Calculated properties

We ran one-shot HSE06 on r2SCAN+rVV10 orbitals and geometries on a free-standing (100) slab of tetragonal (P42/nmc) HfO2 with 8 cation layers (indexed on a 3.6 × 3.6 × 5.2 Å cell, with 3 × (O replaced by NH) on each face per 37 Å² cell) (remark: not checked against measurements; it may have no barrier to the lower form; sensitive to the arrangement of H; only metastable; the k-mesh can miss a band edge) and found that its electron affinity from the bulk CBM, averaged over both surfaces is -0.20 eV.